Q: What does r²SCAN+rVV10 give for a substitutional Pb impurity at the Al site (Pb_Al) in tetragonal GaAl2P2As (space group I-4m2) (Pb doping level: 10%)?
A: The cell spin magnetic moment is 1 μ_B and the maximum atom-resolved spin moment is 0.136 μ_B.

Q: What does GAM give for the (110) surface of B2 RhGa (space group Pm-3m) (10.6 Å film) (remark: doubtful: it includes the strain energy of another functional's geometry)?
A: The surface formation energy is 1.51 J m-2.

Task: estimate the DFT-HSE06 result for a (001)-oriented film of Pd6NiAl2 (thickness ≈ 12 Å, indexed as {110} in the underlying tetragonal cell, Mg substituted for the outermost Al).
Answer: theoretical band gap 0.00 eV

Task: estimate the DFT-r2SCAN result for Rb substituting for Ba in BaLa2S4 (space group I-42d) (1 in 4).
Answer: theoretical width of the largest electronic gap close to EF 2.425 eV and theoretical E_LUMO − E_HOMO 0.000 eV

Task: estimate the DFT-r2SCAN result for the (100) surface of Y2Pd2In (space group P4/mbm) (11.5 Å film).
Answer: average nearest-neighbor distance 2.857 Å, slab thickness between the outermost nuclei 9.993 Å and minimum distance between any two atoms 2.794 Å

Q: What does DFT-r2SCAN give for orthorhombic HfTi2N2 (space group Immm)?
A: The lattice parameter a is 3.116 Å, the lattice constant b is 4.108 Å, the cell length c is 9.611 Å, the calculated density is 8.159 g/cc, the average nearest-neighbor distance is 2.098 Å and the minimum distance between any two atoms is 2.067 Å.

Task: estimate the DFT-r2SCAN result for neutral Pd on the Sn site (Pd_Sn) in hexagonal Pd6Sn2Te (space group P-62m) (27-atom cell, μi = μi(pure element)) (remark: doubtful).
Answer: formation enthalpy 1.07 eV

Q: What does N12 give for neutral Zn on the Sb site (Zn_Sb) in rhombohedral Zn2BiSbO6 (space group R-3) (40 atoms per supercell)?
A: The theoretical width of the largest electronic gap close to EF is 1.850 eV and the theoretical E_LUMO − E_HOMO is 0.000 eV.

Q: What does MS-PBEl give for the tetragonal HfTaAg(110) surface (space group P4/nmm) (d_slab = 14.4 Å)?
A: The theoretical band gap is 0.00 eV.

Task: estimate the DFT-r2SCAN result for the orthorhombic AgAlS2(100) surface (space group Pna2_1) (d_slab = 13.2 Å).
Answer: electron affinity χ 3.94 eV

Q: What does DFT-r2SCAN give for a neutral Cu interstitial defect (Cu_i) in tetragonal K2AlH5 (space group P4/mmm) (32-atom cell, μi = μi(pure element))?
A: The formation enthalpy is 2.26 eV.

Task: estimate the PET-MAD-S 1.6 (machine-learned potential) result for a substitutional Ag impurity at the Cu site (Ag_Cu) in tetragonal Ca2Pt3CuGa4 (space group P-4m2) (substituted fraction x = 1/4).
Answer: substitutional energy 0.06 eV